DFT results

Compound & Symmetry & Case & Method & Remark & Result \\
\hline
intermetallic PdNi$_2$Sn$_4$(110) & C2/m & 7.8 Å film & r2SCAN+rVV10 & doubtful: it includes the strain energy of another functional's geometry & E$_{surf}$ 1.32 J/m^2 \\
TiZr$_2$CN$_2$ & P3m1 & Ta$_{\mathrm{Zr}}$ (next to 3 C and 3 N), 1 in 8 & PBEsol & - & substitutional energy 0.89 eV \\
NaSr3TaO6 & R-3c & neutral Ta-on-Na antisite, 44-atom cell & r2SCAN & - & total spin magnetic moment of the cell 2 μ_B \\
Hf$_3$ZrTaS$_{10}$ (hafnium zirconium tantalum sulfide) & P3m1 & Ti$_{\mathrm{Hf}}$ (site 2 of 3), 1 in 9 & rVV10 & - & D(E) averaged from about 0.4 eV below to about 0.4 eV above E$_F$ 0.273 states/eV per atom \\
SnHgS$_2$ (tin mercury sulfide) & P$\bar{3}$m1 & (10$\bar{1}$0)-oriented surface, 12.6 Å film & r2SCAN & - & mean nearest-neighbour (NN) spacing 2.710 Å; film thickness (nucleus to nucleus) 12.08 Å; minimum interatomic distance 2.452 Å \\
ordered PbS$_{0.75}$Se$_{0.25}$(100) & P2$_1$/m & 7.9 Å film & LDA & - & IP 4.84 eV \\
intermetallic Ba$_3$Pd$_7$In$_2$(100) & C2/m & 9.4 Å film & PBEsol & - & vacuum work function 3.37 eV \\
intermetallic Co$_2$Al$_3$ & I4/mmm & - & PBEsol & - & theoretical energy band gap 0.00 eV \\
W$_2$VCN$_2$ & P$\bar{6}$m2 & Mo$_{\mathrm{W}}$, 1 in 8 & PBEsol & - & substitutional energy -0.15 eV \\
Au$_2$GeSb & Pmmn & - & r2SCAN & - & formation enthalpy 0.08 eV atom⁻¹ \\
Fe2Pt2Ni5 & C2/m & (100) surface, 12.0 Å film & HSE06 & doubtful: it includes the strain energy of another functional's geometry & E$_{surf}$ 1.40 J/m^2 \\
intermetallic Nb$_4$W$_3$(0001) & R$\bar{3}$m & 6.5 Å film & PBEsol & - & D(E) averaged from about 0.2 eV below to about 0.2 eV above E$_F$ 1.516 states/eV per atom \\